Calculated properties

OTi (Pm) by r2SCAN+U → mean Bader basin volume (Ti) 10.9 Å³, mean Bader basin volume (O) 10.3 Å³
FeNiPd14 (Amm2) by r²SCAN → mean Bader basin volume (Fe) 10.7 Å³, mean Bader basin volume (Ni) 11.4 Å³, mean Bader basin volume (Pd) 15.2 Å³
Sn2Ti5W (I4/mmm) by r²SCAN → mean Bader basin volume (Ti) 12.6 Å³, mean Bader basin volume (W) 26.9 Å³, mean Bader basin volume (Sn) 25.4 Å³
N2VY (P63/mmc) by r²SCAN → mean Bader basin volume (Y) 11.7 Å³, mean Bader basin volume (V) 9.1 Å³, mean Bader basin volume (N) 12.1 Å³
Ba3S2 (R-3m) by r2SCAN+rVV10 → mean Bader basin volume (Ba) 38.8 Å³, mean Bader basin volume (S) 37.0 Å³
AgCl6CuMn (C2/c) by r2SCAN+U → mean Bader basin volume (Ag) 18.9 Å³, mean Bader basin volume (Cu) 10.9 Å³, mean Bader basin volume (Mn) 10.0 Å³, mean Bader basin volume (Cl) 26.8 Å³
Ba2H6NaTc (Fm-3m) by r²SCAN → mean Bader basin volume (Na) 8.9 Å³, mean Bader basin volume (Ba) 26.0 Å³, mean Bader basin volume (Tc) 18.6 Å³, mean Bader basin volume (H) 9.4 Å³
Co3Si5Y2 (C2/c) by r²SCAN → mean Bader basin volume (Y) 13.9 Å³, mean Bader basin volume (Co) 14.2 Å³, mean Bader basin volume (Si) 15.2 Å³
Y4CuS3 (Cmmm) by r²SCAN → mean Bader basin volume (Y) 15.7 Å³, mean Bader basin volume (Cu) 28.8 Å³, mean Bader basin volume (S) 27.3 Å³
Cl2FTb (C2/c) by r²SCAN → mean Bader basin volume (Tb) 14.7 Å³, mean Bader basin volume (Cl) 26.7 Å³, mean Bader basin volume (F) 14.7 Å³
NS3Y4 (I4/mmm) by r²SCAN → mean Bader basin volume (Y) 15.0 Å³, mean Bader basin volume (N) 19.3 Å³, mean Bader basin volume (S) 26.1 Å³
Ba5O11Sb2 (C2/c) by r²SCAN → mean Bader basin volume (Ba) 23.3 Å³, mean Bader basin volume (Sb) 9.1 Å³, mean Bader basin volume (O) 14.4 Å³
MnTe10Ti5 (P-1) by r2SCAN+rVV10 → mean Bader basin volume (Mn) 12.8 Å³, mean Bader basin volume (Ti) 11.1 Å³, mean Bader basin volume (Te) 35.2 Å³
C4H16N2O8S2Zn (C2/m) by r2SCAN+rVV10 → mean Bader basin volume (N) 10.5 Å³, mean Bader basin volume (H) 5.4 Å³, mean Bader basin volume (Zn) 10.2 Å³, mean Bader basin volume (C) 9.2 Å³, mean Bader basin volume (O) 16.5 Å³, mean Bader basin volume (S) 3.6 Å³
Zn4In (Cmcm) by r²SCAN → mean Bader basin volume (Zn) 15.7 Å³, mean Bader basin volume (In) 21.4 Å³
Y8NiSn2 (C2/m) by r²SCAN → mean Bader basin volume (Y) 23.4 Å³, mean Bader basin volume (Ni) 36.1 Å³, mean Bader basin volume (Sn) 43.2 Å³
NaTlInCl6 (P-31c) by r2SCAN+rVV10 → mean Bader basin volume (Na) 9.6 Å³, mean Bader basin volume (Tl) 23.4 Å³, mean Bader basin volume (In) 13.5 Å³, mean Bader basin volume (Cl) 31.9 Å³
Ba2MgRuO6 (Fm-3m) by r²SCAN → mean Bader basin volume (Ba) 20.8 Å³, mean Bader basin volume (Mg) 4.6 Å³, mean Bader basin volume (Ru) 9.1 Å³, mean Bader basin volume (O) 12.5 Å³
Zr2Pd2GaBi (I-42d) by r²SCAN → mean Bader basin volume (Zr) 15.6 Å³, mean Bader basin volume (Pd) 23.2 Å³, mean Bader basin volume (Ga) 19.9 Å³, mean Bader basin volume (Bi) 28.7 Å³
Ge2NiTb3 (Pnma) by r²SCAN → mean Bader basin volume (Tb) 19.3 Å³, mean Bader basin volume (Ni) 18.2 Å³, mean Bader basin volume (Ge) 29.2 Å³
Bi2Cu2HfO4S2 (I4/mmm) by r²SCAN → mean Bader basin volume (Bi) 17.8 Å³, mean Bader basin volume (Cu) 11.8 Å³, mean Bader basin volume (Hf) 10.1 Å³, mean Bader basin volume (O) 11.9 Å³, mean Bader basin volume (S) 21.1 Å³
Ba3Sn2Sb2 (C2/m) by r2SCAN+rVV10 → mean Bader basin volume (Ba) 30.3 Å³, mean Bader basin volume (Sn) 35.9 Å³, mean Bader basin volume (Sb) 50.6 Å³
Br3Ru (Pmmn) by r2SCAN+rVV10 → mean Bader basin volume (Ru) 14.0 Å³, mean Bader basin volume (Br) 30.6 Å³
C10H14CdN4O4 (P-1) by r2SCAN+rVV10 → mean Bader basin volume (Cd) 14.7 Å³, mean Bader basin volume (C) 9.7 Å³, mean Bader basin volume (O) 15.8 Å³, mean Bader basin volume (N) 12.2 Å³, mean Bader basin volume (H) 5.9 Å³
AgBr5PbTl2 (Cmc21) by r2SCAN+rVV10 → mean Bader basin volume (Tl) 31.0 Å³, mean Bader basin volume (Ag) 22.7 Å³, mean Bader basin volume (Pb) 25.2 Å³, mean Bader basin volume (Br) 35.0 Å³
IrNaO6Rb2 (Fm-3m) by r²SCAN → mean Bader basin volume (Rb) 22.5 Å³, mean Bader basin volume (Na) 8.1 Å³, mean Bader basin volume (Ir) 9.1 Å³, mean Bader basin volume (O) 14.6 Å³
NiO16P4Sn3 (Pm) by r2SCAN+U → mean Bader basin volume (Ni) 10.0 Å³, mean Bader basin volume (Sn) 12.8 Å³, mean Bader basin volume (P) 2.8 Å³, mean Bader basin volume (O) 15.1 Å³
TiVAl (C2/m) by r²SCAN → mean Bader basin volume (Ti) 12.8 Å³, mean Bader basin volume (V) 16.1 Å³, mean Bader basin volume (Al) 18.2 Å³
BeBr6Sn2 (C2/c) by r2SCAN+rVV10 → mean Bader basin volume (Be) 2.2 Å³, mean Bader basin volume (Sn) 28.0 Å³, mean Bader basin volume (Br) 36.3 Å³
Au4Ga3SiSr2 (P-4m2) by r²SCAN → mean Bader basin volume (Sr) 18.7 Å³, mean Bader basin volume (Au) 26.4 Å³, mean Bader basin volume (Ga) 16.6 Å³, mean Bader basin volume (Si) 17.7 Å³
MnPd6In5 (Cmmm) by r²SCAN → mean Bader basin volume (Mn) 12.1 Å³, mean Bader basin volume (Pd) 18.6 Å³, mean Bader basin volume (In) 16.2 Å³
AgAs2AuMg2 (Pm) by r²SCAN → mean Bader basin volume (Mg) 6.4 Å³, mean Bader basin volume (Ag) 23.9 Å³, mean Bader basin volume (Au) 28.1 Å³, mean Bader basin volume (As) 27.8 Å³